SevenNet-l3i5 (machine-learned potential) gives tetragonal Cs5AuO2S (space group P4/mmm, No. 123) an elastic tensor component C44 of 2.91 GPa, a ν_H of 0.359, a polycrystalline P-wave velocity of 2.511 km/s, an aggregate shear-wave velocity V_S of 1.177 km/s and a θ_D^el of 116.7 K.

TASK predicts that chalcopyrite ZnSiAs2 (space group I-42d) has a computed energy band gap of 1.96 eV. In experiments on it, the band gap is 1.7 eV (chalcopyrite, 298 K).

HSE06 hybrid DFT predicts that monoclinic InCu3S2 (space group C2/m, No. 12) has a ρ of 5.593 g cm⁻³, a nearest-neighbor distance averaged over all atoms of 2.427 angstrom, a lattice parameter a of 14.50 angstrom, a cell parameter along the b axis of 3.827 angstrom, a lattice parameter c of 8.450 angstrom and a lattice angle β of the conventional cell of 110.6 degrees.

DFT-LDA predicts that Al4AsSbBi2 (space group P2/m) (at 2 GPa) (remark: without LO-TO splitting) has a top zone-centre optical mode of 284 cm^-1.

SG4 gives ScAlSi2O7 (space group C2) (on the lattice of LuAlSi2O7) a one-third of the trace of the high-frequency dielectric tensor of 3.442 and a long-wavelength refractive index n_∞ averaged over polarisation directions of 1.855.

DFT (PBEsol) predicts that orthorhombic Cs4Zn4AsP3 (space group Imm2, No. 44) has a bulk elastic modulus of 37 GPa.

DFT (PBEsol) gives tetragonal Co4Ni (space group I4/m, No. 87) an elastic tensor component C13 of 193.3 GPa, an elastic tensor component C33 of 329.1 GPa, an elastic tensor component C44 of 169.8 GPa, a maximum phonon frequency at Γ (simulation cell) of 264.1 cm^-1, a largest single-site spin moment (m_max) of 1.654 μB and a ν_H of 0.291.

SevenNet-0 (machine-learned potential) gives cubic LuNi4In (space group F-43m, No. 216) a formation energy of -0.43 eV/atom.

PET-OMAD-S (machine-learned potential) predicts that cubic Cs4I3F (space group Pm-3m, No. 221) (remark: doubtful: the cell and its end members may not have kept one structure) has an excess enthalpy over a mechanical mixture of Fm-3m CsF and Fm-3m CsI of 129.4 meV per atom.

PET-OMat-S (machine-learned potential) predicts that hexagonal NiIr5 (space group P-6m2, No. 187) has a formation energy of 0.07 eV/atom.

DFT (PBEsol) gives monoclinic Sc4GeO8 (space group C2/m, No. 12) a bulk elastic modulus of 132 GPa.

HSE06 hybrid DFT predicts that monoclinic Li2Tl2STe2Se (space group C2, No. 5) has a maximum phonon frequency at Γ (simulation cell) of 348.7 cm^-1 and an excess enthalpy over a mechanical mixture of C2 Li2Tl2STe3 and C2 Li2Tl2SSe3 of 5.998 meV per atom.

HSE03 gives tetragonal CrRh2Sn (space group I4/mmm, No. 139) (+2% uniaxial strain along [110]) a magnetic moment of 0.00 μB/atom.

r2SCAN meta-GGA predicts that B3PAsSb (space group Cm) has a volume of 14.3 Å³ per atom.

rVV10 gives trigonal PtSeTe (space group P-3m1, No. 164) (-1.5% uniaxial strain along [1-100]) an average DOS within approximately ±0.2 eV of the Fermi level of 0.417 states/eV per atom, a total energy per atom referenced to zero strain of 1.681 meV per atom and a uniaxial stress (+ tensile, − compressive) of -1.524 GPa.

PET-MAD-S 1.6 (machine-learned potential) gives monoclinic Cs4AuHCl2 (space group P2/m, No. 10) a formation energy of -1.25 eV/atom.